an isolated pair of neutral N and Cr atoms, lowest electronic state found, the interaction energy over the bare nuclei's repulsion; scalar-relativistic r2SCAN (remark: not checked against measurements); φ(r = 0.35 Å): 0.145; φ(r = 0.4 Å): 0.119; φ(r = 0.45 Å): 0.0983; φ(r = 0.5 Å): 0.0798; φ(r = 0.6 Å): 0.0509; φ(r = 0.7 Å): 0.0315
neutral Co atom interacting with a neutral As atom in vacuum, Φ = V/VC, with VC the bare-nucleus Coulomb repulsion, lowest electronic state found; scalar-relativistic r2SCAN (remark: not checked against measurements); φ(r = 0.6 Å): 0.0365; φ(r = 0.7 Å): 0.0250; φ(r = 0.8 Å): 0.0170
an isolated pair of neutral Ne and P atoms, lowest electronic state found, the interaction energy over the bare nuclei's repulsion; scalar-relativistic r2SCAN (remark: not checked against measurements); φ(r = 0.1 Å): 0.517; φ(r = 0.125 Å): 0.453; φ(r = 0.15 Å): 0.402; φ(r = 0.2 Å): 0.319; φ(r = 0.25 Å): 0.252; φ(r = 0.3 Å): 0.200
neutral He atom interacting with a neutral Cs atom in vacuum, Φ = V/VC, with VC the bare-nucleus Coulomb repulsion, lowest electronic state found; scalar-relativistic r2SCAN (remark: not checked against measurements); φ(r = 0.35 Å): 0.148; φ(r = 0.4 Å): 0.123; φ(r = 0.45 Å): 0.104; φ(r = 0.5 Å): 0.0889; φ(r = 0.6 Å): 0.0656; φ(r = 0.7 Å): 0.0483